First-principles data

When F on O's site next to La on Hf's site in HfO2 (space group Pca21) (charge +1, spin 1/2, on the O site with 3 Hf at a mean 2.10 Å, about C1 symmetry, nucleus: O with 1 O at 2.07 Å and 4 Hf at 2.19 to 2.33 Å, 2.07 Å from the atom with the most spin) is calculated with r2SCAN on HSE06 geometries (remark: a lower, rearranged state exists; the electron may be partly the host's own; in a test radical the isotropic part was over 25% off the all-electron value), the isotropic hyperfine parameter a for ¹⁷O is -85.6 MHz and the electron–nuclear dipolar coupling constant T for ¹⁷O (A∥ = A<sub>iso</sub> + 2T) is -62.8 MHz.